Simulation summary

Formula; Symmetry; Case; Functional; Result; observed
NbRu2NiAl2; Amm2; substitutional gallium impurity at the aluminum site (Ga(Al)) (next to 4 Al, 2 Nb, 4 Ni and 4 Ru), 25% Ga-doped; r2SCAN; "cell parameter a 3.134 Å; unit-cell edge length b 4.199 Å; c 12.57 Å; average bond length at the dopant site (14 nearest neighbors) 2.779 Å; volumetric strain based on volume per atom 0.182 %"; -
Mo2Al; P-3m1; -; r2SCAN; "cell parameter a 4.421 Å; c 2.716 Å"; -
La2YPt4Ga3; C222; -; PBEsol; "cell parameter a 5.913 Å; unit-cell edge length b 6.031 Å; c 11.38 Å"; -
Mo3ReS6Se2; Pmm2; -; r2SCAN+D3(BJ); "cell parameter a 3.214 Å; unit-cell edge length b 12.45 Å; c 5.563 Å"; -
β-PbO2; P4_2/mnm; substitutional iron impurity at the lead site (Fe(Pb)), 1 of 8 replaced; r2SCAN; "cell parameter a 4.941 Å; c 3.336 Å; average bond length at the dopant site (6 nearest neighbors) 1.934 Å; volumetric strain based on volume per atom -4.294 %"; -
Ta6WC7; C2/m; -; r2SCAN; "cell parameter a 9.952 Å; unit-cell edge length b 4.441 Å; c 7.039 Å"; -
La2Au3AgAl4; P-4m2; -; r2SCAN; "cell parameter a 4.459 Å; c 10.50 Å; density 8.625 g/cm³; average nearest-neighbour interatomic distance 2.740 Å; Ag–neighbour distance averaged over the 4 closest atoms 2.614 Å"; -
Hf2NiGeSi; C2/m; -; r2SCAN; "cell parameter a 9.718 Å; unit-cell edge length b 3.875 Å; c 9.504 Å; density 10.85 g/cm³; average nearest-neighbour interatomic distance 2.465 Å; lattice angle β of the conventional cell 118.0 °"; -
In8N3As5; Pmm2; substitutional phosphorus impurity at the arsenic site (P(As)) (site 1 of 3), 1 of 10 replaced; r2SCAN; "cell parameter a 3.999 Å; unit-cell edge length b 16.16 Å; c 5.634 Å; average bond length at the dopant site (4 nearest neighbors) 2.589 Å; volumetric strain based on volume per atom -0.593 %"; -
Pd3Au; I4/mmm; -; r2SCAN; "cell parameter a 3.956 Å; c 7.951 Å; density 13.78 g/cm³; average nearest-neighbour interatomic distance 2.797 Å; shortest interatomic distance d_min 2.797 Å"; -
BeCd3O4; Pmn21; Cu substituting for Cd (site 2 of 2), 1 in 12; r2SCAN; "cell parameter a 6.568 Å; unit-cell edge length b 5.820 Å; c 5.384 Å; average bond length at the dopant site (4 nearest neighbors) 1.995 Å; volumetric strain based on volume per atom -2.373 %"; -
BaCa3Al8; Cm; substitutional tin impurity at the aluminum site (Sn(Al)) (site 2 of 4), 1 of 24 replaced; r2SCAN; "cell parameter a 9.931 Å; unit-cell edge length b 5.732 Å; c 10.09 Å; average bond length at the dopant site (6 nearest neighbors) 2.938 Å; volumetric strain based on volume per atom 0.994 %"; -
Sc4Ru2GaSn; R-3m; substitutional arsenic impurity at the tin site (As(Sn)), 1 of 4 replaced; r2SCAN; "cell parameter a 4.659 Å; c 22.96 Å; average bond length at the dopant site (14 nearest neighbors) 3.052 Å; volumetric strain based on volume per atom -1.174 %"; -
Hf3Zr2Ti2N7; C2/m; substitutional iron impurity at the titanium site (Fe(Ti)), 16.7% Fe-doped; PBEsol; "cell parameter a 9.944 Å; unit-cell edge length b 4.457 Å; c 7.024 Å; average bond length at the dopant site (6 nearest neighbors) 2.271 Å; volumetric strain based on volume per atom 0.099 %"; -
Cd6S5Se; P1; substitutional tellurium impurity at the sulfur site (Te(S)) (site 5 of 5), 1 of 10 replaced; r2SCAN; "cell parameter a 4.233 Å; unit-cell edge length b 6.891 Å; c 11.21 Å; average bond length at the dopant site (4 nearest neighbors) 2.778 Å; volumetric strain based on volume per atom 2.793 %"; -
Li2OsCl6; R-3; substitutional manganese impurity at the lithium site (Mn(Li)), 1 of 8 replaced; r2SCAN+rVV10; "cell parameter a 6.180 Å; c 17.11 Å; average bond length at the dopant site (6 nearest neighbors) 2.522 Å; volumetric strain based on volume per atom 0.973 %"; -
V3Si; C2; Zn substituting for Si, 1 in 8; r2SCAN; "cell parameter a 10.49 Å; unit-cell edge length b 9.401 Å; c 4.855 Å; average bond length at the dopant site (8 nearest neighbors) 2.513 Å; volumetric strain based on volume per atom 0.579 %"; -
Cd2Zn3Se5; I-4m2; -; r2SCAN; "cell parameter a 4.115 Å; c 29.57 Å"; -
Ca2GeS4; Fddd; -; HSE06; "cell parameter a 7.583 Å; unit-cell edge length b 12.25 Å; c 15.12 Å; density 2.657 g/cm³; average nearest-neighbour interatomic distance 2.386 Å; shortest interatomic distance d_min 2.214 Å"; Ca2GeS4 (orthorhombic, Pnma): density = 2.58 g/cm³
K2AgAs; Cmcm; substitutional manganese impurity at the silver site (Mn(Ag)), 25% Mn-doped; r2SCAN; "cell parameter a 10.06 Å; unit-cell edge length b 7.965 Å; c 5.965 Å; average bond length at the dopant site (2 nearest neighbors) 2.439 Å; volumetric strain based on volume per atom 0.525 %"; -
WSnS4; P-3m1; Se substituting for S (site 3 of 4), 1 in 24; r2SCAN+D3(BJ); "cell parameter a 3.372 Å; c 24.69 Å; average bond length at the dopant site (3 nearest neighbors) 2.572 Å; volumetric strain based on volume per atom 0.602 %"; -
Ni5AlIn2; Cmmm; -; r2SCAN; "cell parameter a 6.780 Å; unit-cell edge length b 7.837 Å; c 3.946 Å; density 8.714 g/cm³; average nearest-neighbour interatomic distance 2.536 Å; Al–neighbour distance averaged over the 12 closest atoms 2.663 Å"; -
RhAgTe4; P2/m; -; r2SCAN; "cell parameter a 5.298 Å; unit-cell edge length b 4.086 Å; c 7.514 Å; density 7.362 g/cm³; average nearest-neighbour interatomic distance 2.680 Å; lattice angle β of the conventional cell 91.00 °"; -
Ga4AlAsSb4; Cm; -; HSE06; "cell parameter a 14.19 Å; unit-cell edge length b 4.288 Å; c 10.48 Å; density 5.199 g/cm³; average nearest-neighbour interatomic distance 2.584 Å; lattice angle β of the conventional cell 119.6 °"; -
Cs2MgI4; I4/mmm; -; HSE06; "cell parameter a 5.892 Å; c 18.95 Å; density 4.027 g/cm³; average nearest-neighbour interatomic distance 3.204 Å; Cs–neighbour distance averaged over the 9 closest atoms 4.054 Å"; -
In2Ga4P5Sb; Cm; substitutional lead impurity at the gallium site (Pb(Ga)) (site 4 of 4), 1 of 12 replaced; r2SCAN; "cell parameter a 13.45 Å; unit-cell edge length b 4.085 Å; c 11.54 Å; average bond length at the dopant site (4 nearest neighbors) 2.704 Å; volumetric strain based on volume per atom 2.652 %"; -
ScAgZn2; Fm-3m; -; r2SCAN; "cell parameter a 6.398 Å; density 7.193 g/cm³; average nearest-neighbour interatomic distance 2.770 Å; shortest interatomic distance d_min 2.770 Å"; -
Ca2PdH4; I4/mmm; substitutional rhodium impurity at the palladium site (Rh(Pd)), 1 of 5 replaced; r2SCAN; "cell parameter a 3.528 Å; c 13.89 Å; average bond length at the dopant site (2 nearest neighbors) 1.674 Å; volumetric strain based on volume per atom -0.707 %"; -
Hf4Ti3C2N5; R3m; substitutional phosphorus impurity at the nitrogen site (P(N)) (site 2 of 5), 6.67% P-doped; r2SCAN; "cell parameter a 3.180 Å; c 54.03 Å; average bond length at the dopant site (6 nearest neighbors) 2.439 Å; volumetric strain based on volume per atom 2.582 %"; -
ScInAl2N4; R-3m; -; r2SCAN; "cell parameter a 3.056 Å; c 60.07 Å"; -
Ti2In5; P4/mbm; substitutional vanadium impurity at the indium site (site 2 of 2), 1 of 20 replaced; PBEsol; "cell parameter a 9.903 Å; c 2.958 Å; average bond length at the dopant site (10 nearest neighbors) 2.935 Å; volumetric strain based on volume per atom -0.889 %"; -
InAl7N8; Pm; substitutional carbon impurity at the nitrogen site (C(N)) (site 2 of 8), 1 of 16 replaced; r2SCAN; "cell parameter a 5.504 Å; unit-cell edge length b 3.146 Å; c 10.28 Å; average bond length at the dopant site (4 nearest neighbors) 2.005 Å; volumetric strain based on volume per atom 1.155 %"; -